Simulation summary

## SiH3N(CH3)2(ads) on (Ni,Si)-terminated NiSi(111) with Cl preadsorbed at 6.9 nm⁻², 1.16 nm² of surface per periodic cell
RPBE//rev-vdW-DF2 results
remark: the same calculation in rev-vdW-DF2 missed its lab check on clean surfaces; an adsorbed state may be short-lived; it may split as it lands
change in adsorption energy from the clean surface (positive if weaker): 0.43 eV

## amorphous indium-zinc oxide (1:1 In:Zn), Zn atom (neighbours O at 1.87, 1.87 and 1.93 Å; nearest metal In at 3.04 Å; 2.4 Å from the defect) at an O vacancy (charge +2; the missing O was bonded to 2 In and 2 Zn; nearest metals Zn at 2.4 Å, In at 2.5 Å, Zn at 2.7 Å, In at 2.8 Å and Zn at 2.9 Å)
r2SCAN results
remark: such values missed their lab check; a learned potential made the glass
quadrupole coupling C_Q of ⁶⁷Zn: 55.0 MHz
field-gradient asymmetry η: 0.22

## bare monoclinic ZrO2(001), ordered monolayer of the amine C4H11N (R-NH2 → RNH2*, R = butyl)
optB88-vdW on rev-vdW-DF2 geometries results
remark: not checked against measurements; the surface may rebuild to a lower form; a small difference, which magnifies errors; at one density or more, includes a rearrangement of the surface
reaction energy per added molecule (on going from 2.48 to 3.73 per nm², negative if favourable): -1.6 eV

## the first intermediate in the aqueous cleavage of the Si-N bond of Si(NH2)(OH)2-N(SiH3)2 (a cluster model of silicon nitride) by F⁻ with NH4⁺, 3 further explicit waters, etchant at 1 mol/L, its parts already together, associative path; at this point: adduct
B3LYP-D4/C-PCM results
Si-N distance (bond to the leaving group): 1.752 Å
Si-F distance (new bond): 1.719 Å
angle between the new bond and the bond to the leaving group: 93 degrees

## ZnTe (zinc telluride), aluminum–nitrogen defect pair (Al_Zn–N_Te), charge 0, C3v symmetry, atom: the defect's Al, with 1 N, 3 Te and 3 Zn as neighbours
r2SCAN results
remark: further local modes may be missing
on-site force constant (stiffest axis, with all other atoms held): 15.7 eV/Å²
on-site force constant (middle axis, with all other atoms held): 6.17 eV/Å²
on-site force constant (softest axis, with all other atoms held): 6.17 eV/Å²

## gaseous Htfac, name: trifluoroacetylacetone (enol)
G0W0@ωB97X-D3(BJ)//ωB97X-D3(BJ) results
remark: not checked against measurements
binding energy of occupied level 16 (counted from the highest, with levels of like energy grouped): 20.5 eV
binding energy of occupied level 17 (counted from the highest, with levels of like energy grouped): 20.6 eV
binding energy of occupied level 18 (counted from the highest, with levels of like energy grouped): 22.0 eV
binding energy of occupied level 19 (counted from the highest, with levels of like energy grouped): 23.8 eV
binding energy of occupied level 20 (counted from the highest, with levels of like energy grouped): 24.8 eV
binding energy of occupied level 21 (counted from the highest, with levels of like energy grouped): 25.9 eV

## α-quartz SiO2(10-10) (vicinal silanol density 7.6 nm⁻²), F atom (in F5W; bonded to W; accepting an H bond from O; one of 5 alike) of the adsorbed product of the step O-H* + WF6 → O-WF5* + HF, coverage = 0.76/nm2
r2SCAN on r2SCAN+rVV10 geometries results
remark: the product may have lower forms
Bader charge of F (ground state): -0.63 e
Bader charge of F (with the core hole, counting its charge): 0.04 e
adsorbate's gain of Bader electrons with the core hole (which overstates the charge transfer): 0.17
range of the initial-state F 1s shifts over the like atoms (highest less lowest): 0.46 eV

## the reaction HCN* → CN* + H* on Si-terminated HfSi(210) (axes b < c < a)
r2SCAN+rVV10//rev-vdW-DF2 results
remark: not checked against measurements
reaction energy (each species adsorbed separately): 0.24 eV

## *CH3C(CH)(CH2)NH2 → *CH3C(C)(CH2)NH2 + *H over Pt(111)
r2SCAN+rVV10//rev-vdW-DF2 results
remark: the same calculation in rev-vdW-DF2 missed its lab check
activation barrier from the adsorbed reactant: 0.66 eV

## Co_i in amorphous TeO2, charge +1 e, most stable site in each amorphous cell, cell-averaged
r2SCAN results
remark: this method missed its lab check; a learned potential made the glass; charge or spin leaves the guest in some cells
distance from Co to its nearest atom: 1.87 Å

## gas-phase dissociative electron attachment e⁻ + MnCp(CO)(SMe2) → Mn(CO)(SMe2)⁻ (rearranged) + Cp
ωB97M-V//ωB97X-D3(BJ) results
remark: not checked against measurements; spin-contaminated
thermochemical threshold energy at 0 K: 0.52 eV

## a-Al2O3 (7.2 OH/nm²), C atom (bonded to 3 H and C; one of 8 alike) of intact adsorbed Hf(OiPr)4, coverage = 0.45/nm2
HSE06 ΔSCF on r2SCAN+rVV10 geometries results
remark: not checked against measurements; one small patch, and a learned potential made the glass; the surface is metastable, as it has a lower form
core-level C 1s binding-energy shift (relative to C bonded to 3 H and C in gaseous Hf(OiPr)4): -0.72 eV

## cubic PtAl2 (platinum dialuminide) (space group Fm-3m), cobalt diffusion via vacancies, Al-site substitutional–vacancy pair, vacancy also on the Al site
RPBE on r2SCAN geometries results
remark: the same calculation in r2SCAN missed its lab check
activation energy of diffusion at a fixed vacancy concentration: 0.85 eV

## C (space group Fd-3m), Be on C's site, charge +1, 3 unpaired electrons
PBEsol results
remark: from a small supercell, whose images affect the defect strongly
distance from Be to C (the nearest C): 1.69 Å
stretching force constant between Be and C (the nearest C): 13.8 eV/Å²
distance from Be to C (the 2nd to 4th nearest C): 1.70 Å
stretching force constant between Be and C (the 2nd to 4th nearest C): 10.7 eV/Å²

## Si (silicon), arsenic–chlorine defect pair (As_Si–Cl_i), spin state with total moment 0 μB for defect charge +2 and 1 μB for defect charge +1
HSE06 results
remark: one charge is never the lowest (negative U); the pair isn't bound at some charges; such values missed their lab check
emission width at 0 K (electron capture at charge +2): 0.10 eV
emission width at 0 K (hole capture at charge +1): 0.19 eV

## zincblende SiGe, tin–vacancy defect pair (Sn_Ge–Va_Si), an ordered alloy, charge +1, spin 1/2, about Cs symmetry, nucleus: Si with 3 Ge at 2.39 to 2.44 Å and 1 Sn at 2.68 Å, 5.86 Å from the atom with the most spin
HSE06 results
remark: sensitive to the k-mesh; the isotropic part lacks core polarization
isotropic ²⁹Si hyperfine coupling a: -55.0 MHz
axial ²⁹Si hyperfine coupling b (A∥ = a + 2b): -9.07 MHz

## F-terminated m-ZrO2(-111) (18.0 F nm⁻²), top Zr atom (originally bonded to 6 F; already out on the surface, 6.4 Å from its lattice site) carrying 2 I (the surface has 2 F fewer), on a reconstructed surface, cell area 1.33 nm²
r2SCAN+rVV10 results
remark: a state may be metastable; the surface has many rebuilt forms, and lower ones may exist; the surface is metastable, as it has a lower form
Bader charge of the Zr atom: 2.49 e
total Bader charge of the ligands: -1.03 e
outward displacement of the Zr atom: 0.01 Å
length of the Zr atom's shortest bond to the surface: 2.19 Å
number of the Zr atom's remaining bonds to the surface: 3

## SiCl3N(C(CH3)(NCH3))(CH3)* → SiCl2N(C(CH3)(NCH3))(CH3)* + Cl* over ScSi(010), Sc/Si termination, axes c < a < b
harmonic transition-state theory on rev-vdW-DF2 results
remark: this method missed its lab check on barriers; no saddle, as the path falls straight to the products; a reactant or product has no intact minimum
log10 of the backward rate constant in s⁻¹ (300 °C, per site at unit coverages): -9.3

## pristine β-Si3N4(0001), C atom (bonded to H and 2 C, and to Si of the surface) of intact adsorbed RuCp2, coverage = 0.67/nm2
r2SCAN ΔSCF on r2SCAN+rVV10 geometries results
remark: not checked against measurements; the surface is metastable, as it has a lower form; partly dissociated, with a bond stretched by over 18%
core-level C 1s binding-energy shift (relative to C bonded to H, 2 C and Ru in gaseous RuCp2): -0.51 eV
initial-state part of the C 1s shift (relative to C bonded to H, 2 C and Ru in gaseous RuCp2): 0.65 eV
final-state (screening) part of the C 1s shift (relative to C bonded to H, 2 C and Ru in gaseous RuCp2): -1.16 eV

## diffusion of the pair of substitutional S and a vacancy on Si sites along the (131) twin boundary in C54 TiSi2, a, b, c in order of increasing length
r2SCAN results
remark: not checked against measurements
segregation energy from the same defect in bulk TiSi2 (negative if bound): -1.51 eV

## (111)-oriented TiN with one NH on every N site of the next growth layer, C atom (in C4H12NSi; bonded to 2 H, N and C; one of 2 alike) of the adsorbed product of the step N-H* + SiH2(NEt2)2 → N-SiH2(NEt2)* + HNEt2, coverage = 1.08/nm2
r2SCAN ΔSCF on r2SCAN+rVV10 geometries results
remark: not checked against measurements; an idealized termination; the product may have lower forms; the hole is probably overscreened in this small cell
core-level C 1s binding-energy shift (relative to C bonded to 2 H, N and C in gaseous SiH2(NEt2)2, after adding the adsorbate-free surface's work function): -1.57 eV
final-state (screening) part of the C 1s shift (relative to C bonded to 2 H, N and C in gaseous SiH2(NEt2)2, after adding the adsorbate-free surface's work function): -1.24 eV

## Si-N cleavage reaction in silicon nitride wet etching by aqueous OH⁻ (model cluster SiF3-NHSi(NH2)3), 3 additional explicit H₂O, etchant at 1 mol L⁻¹, associative reaction path
PBE0-D3(BJ)/SMD//B3LYP-D4 results
remark: this method missed its lab check; ωB97M-V's Si-N barriers are far below those from measured etch rates
Gibbs energy barrier at 25 °C (largest rise from the reactants or any minimum reached first): 53.1 kJ/mol
log10 of the Eyring rate per bond in s⁻¹ (25 °C, 1 mol/L of etchant): 3.5

## beta-Ga2O3 (space group C2/m), Co on Ga's site, octahedral Ga site, neutral
HSE06 (partly with r2SCAN force constants) + T-matrix results
remark: not checked against measurements
lowest resonant phonon-scattering frequency (sharp or broad, from the scattering phase shifts): 5.8 THz

## tetragonal Ta (tantalum) (space group P42/mnm), hydrogen interstitial defect, lowest-energy site, H referenced to gas-phase H2
RPBE on rescaled r2SCAN geometries results
solution energy (without zero-point energy): -0.43 eV
solution energy (with zero-point energy from r2SCAN): -0.33 eV

## Ru(10-10) with 1.1 F/nm² on the terrace, etch step *RuF3 + *F → RuF4(g) (the Ru is an adatom, and takes F from the terrace), simulation cell with a 0.92 nm² cross-section parallel to the surface
rev-vdW-DF2//r2SCAN+rVV10 results
remark: not checked against measurements; its electronic state is in doubt; r2SCAN+rVV10's magnetism here may be an artefact; the initial surface has a lower form; the open-shell product is less sure
reaction energy (to the separated products): 5.13 eV

## cubic Mo3Si (trimolybdenum silicide) (space group Pm-3n), randomly located nitrogen interstitial defects (N_i), mean over directions with stationary atoms, 6.2 defects for every 100 sites of the host lattice
PBEsol + Kubo-Greenwood results
remark: not checked against measurements
residual resistivity: 70.6 μΩ cm
residual resistivity per defect concentration: 11 μΩ cm per % of sites

## amorphous In-Ga oxide (In:Ga = 1:1), O atom (bonded to 1 In and 2 Ga; 2.77 Å from the defect) at an O vacancy holding one H (charge -1; as H on metal; the missing O was bonded to 2 In and 2 Ga; nearest metals Ga at 2.3 Å, In at 2.3 Å, Ga at 2.5 Å, In at 2.7 Å and Ga at 2.8 Å)
r2SCAN results
remark: not checked against measurements; a learned potential made the glass; it may ionize in a larger cell; metals trap two of the electrons, and in HSE06 such forms are almost never as stable as charge +1; without the cell's charged background, about 0.2 eV higher per unit of positive charge; with the core hole its sign may differ
initial-state O 1s binding-energy shift (relative to its element's mean in the defect-free film): -0.22 eV
initial-state O 1s binding-energy shift (relative to the same atom without the defect): -0.30 eV

## the reaction Ir(MeCp)(chd)* → Ir(chd)* + (MeCp)* on Ir(211) precovered with 5.5 H per nm², 1.82 nm² cell, chd: 1,3-cyclohexadiene
RPBE//rev-vdW-DF2 results
remark: an adsorbate's ring lies on the surface, and has nearly left its metal
activation barrier from the adsorbed reactant: 0.19 eV

## reaction Cu(P(CH3)3)(acac)* → Cu(CH3C(O)CHC(CH2)O)(P(CH3)3)* + H* on Al-terminated θ-CuAl2(001) precovered with 16.4 H per nm², 1.83 nm² cell, acac: acetylacetonate
harmonic transition-state theory on rev-vdW-DF2 results
remark: this method missed its lab check on clean surfaces' barriers; the surface itself rearranges; a bond is so stretched that an adsorbate may be little more than its pieces; the layer rearranges into a higher form than its reference, and a lower one may exist; an adsorbed state may be short-lived; it may split as it lands; may include a further rebuilding of the surface; a lower path, on which other bonds change too, may exist; may be too fast, as any rise to the separated fragments isn't counted
log10 of the forward rate constant in s⁻¹ (200 °C): -5.7
log10 of the forward rate constant in s⁻¹ (300 °C): -2.4
log10 of the forward rate constant in s⁻¹ (400 °C): -0.1

## isolated slab with 6 metal-atom layers built from bulk ferroelectric Pca21 HfO2 in the (100) orientation, P ∥ c, 1 × (O → 2 Cl) per face, 25 Å² cell
r2SCAN on r2SCAN+rVV10 geometries results
remark: not checked against measurements; the bare film is only metastable
energy change from the bare film (per O replaced by 2 Cl, taking up HCl and giving off H2O, negative if favorable): -0.804 eV

## Hf(N(CH3)2)3(NH3)Cp adsorbed on Hf/N-terminated HfN(100)
optB88-vdW//rev-vdW-DF2 results
remark: the same calculation in rev-vdW-DF2 missed its lab check; some starts fell apart, so it may be short-lived
formation energy (against Hf(s), CH4(g), NH3(g) and H2(g)): 5.51 eV

## cubic OsAl (space group Pm-3m), tungsten substituting for aluminum
optB86b-vdW on r2SCAN geometries results
remark: not checked against measurements
solution energy (against bulk W and bulk Al): 0.20 eV